- MnGa$_2$Br$_8$ [C2/m]: HSE calculated energy gap 3.97 eV
- Cs$_4$Pm$_3$YS$_8$ [R-3m]: HSE (remark: 4f levels left out) calculated energy gap 3.00 eV
- Pr7C3Br10 [P-1]: HSE (remark: 4f levels left out) calculated energy gap 0.00 eV
- SrBiIn$_2$O$_6$ [R3]: r²SCAN calculated energy gap 0.38 eV
- Sr$_2$MnAlO$_6$ [Fm-3m]: r²SCAN+U calculated energy gap 0.00 eV
- TiNb$_4$B$_6$ [Cmmm]: r²SCAN calculated energy gap 0.00 eV
- Rb2CeBiSe4 [P2/m]: r²SCAN+rVV10 calculated energy gap 0.66 eV
- La$_8$Bi$_3$SbTe$_4$ [R-3m]: r²SCAN+rVV10 calculated energy gap 0.00 eV
- RbKNaF$_4$ [Cmc2$_1$]: HSE calculated energy gap 2.16 eV
- strontium indium zirconium oxide Sr2InZrO6 [P21/c]: HSE calculated energy gap 0.00 eV
- C17H12F12N12 [I-4]: HSE calculated energy gap 6.28 eV
- K2Y2USe6 [C2/m]: HSE calculated energy gap 2.54 eV
- VCoRhZn [P4mm]: r²SCAN calculated energy gap 0.00 eV
- GaTi$_4$S$_8$ [F-43m]: r²SCAN calculated energy gap 0.00 eV
- Ni$_3$Pd$_2$Pt$_3$ [Pmmm]: r²SCAN calculated energy gap 0.00 eV
- SrAl$_2$Si$_2$O$_8$ [P-3c1]: HSE calculated energy gap 6.57 eV